Computed values

Crystal & Symmetry & System & Functional & Result \\
\hline
Ba4Ti6Si4O25 & C2/m & - & r2SCAN+U & bulk modulus 123 GPa \\
MgCu4In & F-43m & (100) face, slab: large & RPBE & adsorption energy of H by RPBE -0.19 eV \\
Bi8Rh8O27 & P-4m2 & - & r2SCAN meta-GGA & net moment 0.0 μB per atom \\
Sr3Nb4O12 & Im-3m & (411) face & r2SCAN meta-GGA & surface energy 1.4 J/m² \\